- Ge(100)-(2×1), with one OH and one H on each dimer, and every OH on the same side of the row, surface O atom (bonded to Ge, and to Zr of the adsorbate; 0.1 Å above the adsorbate-free surface's top heavy atom) beside the adsorbed product of the step O-H* + ZrCl4 → O-ZrCl3* + HCl, coverage 0.78 per nm²: r²SCAN+rVV10 (remark: the product may have lower forms) length of the O–Ge bond 1.81 Å, length of the O-Zr bond to the adsorbed species 1.91 Å